Computed values

We ran DFT-LDA on TaW2MoP4 (space group Pmm2) (+3% uniaxial strain along [100]) and found that its density of states N(E) averaged over approximately E_F ± 0.2 eV is 0.410 states/eV per atom.
We ran DFT (PBEsol) on V4CN3 (space group P3m1) and found that its density of states N(E) averaged over approximately E_F ± 0.2 eV is 0.745 states/eV per atom.